Simulation summary

| Formula | Space group | Case | Method | Result |
|---|---|---|---|---|
| In1 Sb1 Se2 | R3̄m, No. 166 | (101̄0)-oriented surface, 4.8 Å film | TASK | E_vac − E_F 4.47 eV |
| Ir8 Pt1 | I4/mmm, No. 139 | (101)-oriented surface, 6.9 Å film | GGA-PBEsol | density of states within about 0.2 eV of the Fermi energy 1.385 states/eV per atom |
| Bi2 Se2 Te1 | R3m, No. 160 | 2D sheet, 1 layer | PET-OMat-S+D3(BJ) (machine-learned potential) | cleavage energy E_cl 0.38 J m-2 |
| Ba1 Ga1 Ge1 H1 | P3m1, No. 156 | (112̄0)-oriented surface, 6.5 Å film | GGA-PBEsol | E_vac − E_F 3.71 eV |
| Pt1 Rb2 Te2 | Immm, No. 71 | (100)-oriented surface, 8.0 Å film | PET-OMat-S (machine-learned potential) | surface formation energy 0.55 J m-2 |
| LaRuFeP2 | I-4m2 | Lu substituting for La, 1 in 5 | GGA-PBEsol | ΔE_sub 0.56 eV |
| Nb1 Se4 Zr1 | P2/m, No. 10 | - | r²SCAN+D3(BJ) | a 6.186 angstrom; lattice parameter b 3.617 angstrom; c lattice constant 6.298 angstrom; calculated density 5.893 g/cm³; avg. NN distance r_NN 2.623 angstrom; conventional unit cell angle β 90.15 deg |
| Al1 P1 Se3 | C2/m, No. 12 | As_P, 1 in 6 | MN12-SX | calculated max. energy gap near E_F 1.745 eV; calculated HOMO-LUMO gap 1.745 eV |
| Co2 Ge1 Mg2 | P4/mbm, No. 127 | In_Ge, 12.5% In | PBEsol+DMFT | largest paramagnetic-state d-shell local moment at long times 0.229 μ_B; instantaneous d-shell moment (maximum over sites) 1.364 μ_B |
| O6 Os1 Sr2 | P3̄, No. 147 | Na_Sr, 1 in 6 | GGA-PBEsol | total spin moment per cell 0.999 μ_B; maximum site-projected spin moment 0.153 μ_B |
| Ag2Te2S | C2/m | (010) surface, 8.5 Å film | DFT-LDA | E_vac − E_F 5.16 eV |
| Mg2 Sc1 Sn1 | P4/mmm, No. 123 | neutral V_Sn, 32-atom cell, from the pure elements | r2SCAN meta-GGA | energy of formation 3.19 eV |